Simulation summary

Task: estimate the r²SCAN result for lithium cyanide (LiCN) in Pnma.
Answer: electronic permittivity by r2SCAN 1.95

Q: What does r2SCAN+rVV10 give for Cu2HgSnTe2Se2 in C2?
A: The net magnetic moment is 0.00 μB per atom.

Task: estimate the r²SCAN result for Ir2YZr3 (021) in Pmc21.
Answer: surface energy 1.70 J/m²

Q: What does r2SCAN+U give for FeMnO6Y2 in P21/c?
A: The free path beyond which half of the heat is carried at 300 K by the Boltzmann equation in r2SCAN+U is 28.6 nm and the share of the heat-carrying phonons' scattering that is by four-phonon collisions at 300 K by the Boltzmann equation in r2SCAN+U is 6.5 %.

Q: What does r²SCAN give for Fe7Mn6 in R-3m?
A: The width of the hyperbolic range of photon energy is 0.00 eV, the chroma C* is 4, the lightness L* is 81, the redness a* is 1, the yellowness b* is 4 and the least plasma energy over polarisations is 0.86 eV.

Q: What does r²SCAN give for ordered inverse spinel zinc orthotitanate?
A: The Debye mean of the sound speeds is 3.90 km/s, the highest sound speed in any direction is 7.45 km/s, the lowest sound speed in any direction is 2.81 km/s, the acoustic impedance of a polycrystal is 37.8 MRayl and the least lattice thermal conductivity at 300 K by Cahill's model is 1.28 W/(m K).

Task: estimate the r²SCAN result for Bi3SbTe6 in R-3m (remark: the doped crystal may be unstable).
Answer: electron-phonon coupling λ with 0.05 electrons per atom in r2SCAN 0.74, logarithmic mean energy of the phonons that couple with 0.05 electrons per atom in r2SCAN 8.8 meV, superconducting temperature by anisotropic theory with 0.05 electrons per atom in r2SCAN 4.1 K and superconducting temperature with 0.05 electrons per atom in r2SCAN 3.9 K

Task: estimate the HSE06 result for ordered Ag2Te0.5S2.5 in I4/m.
Answer: density 6.09 g/cm³ and energy above competing phases 163 meV/atom

Q: What does r2SCAN, from the optical spectrum give for Pr3Nd2N4 in P-3m1?
A: The plasma energy of the free electrons is 2.36 eV.

Task: estimate the r²SCAN result for IO9SmV2 in Pbcm.
Answer: free path beyond which half of the heat is carried at 300 K by the Boltzmann equation in r2SCAN 5.9 nm and share of the heat-carrying phonons' scattering that is by four-phonon collisions at 300 K by the Boltzmann equation in r2SCAN 14.4 %

Task: estimate the Boltzmann transport with scattering in proportion to the density of states (r2SCAN's bands fitted to HSE06's, with spin-orbit coupling) result for Cd4BeTe5 in I-4 (temperature: 900, bands: hse06, doping: 19).
Answer: Seebeck coefficient with 10¹⁹ electrons per cm³ at 900 K, with scattering in proportion to the density of states -129 μV/K and Seebeck coefficient with 10¹⁹ holes per cm³ at 900 K, with scattering in proportion to the density of states 356 μV/K

Q: What does r²SCAN give for Cd2GeP4Sn in I-4?
A: The density is 4.68 g/cm³, the energy above competing phases is 4 meV/atom and the cohesive energy is 3.02 eV/atom.

Task: estimate the r²SCAN result for In3N2Y7 in I4/mmm.
Answer: shear modulus 48 GPa and Young's modulus 118 GPa

Task: estimate the r2SCAN+D4 result for Sb4SeTe2 in R-3m.
Answer: density 6.21 g/cm³, energy above competing phases 9 meV/atom and states at Fermi level 0.01 per eV per atom

Q: What does r²SCAN give for BaN3W in P21/c?
A: The net magnetic moment is 0.00 μB per atom.

Task: estimate the r2SCANh, of the electrons alone, at long wavelengths result for MgTe2O5 in Pbcn.
Answer: birefringence 0.116 and refractive index 1.988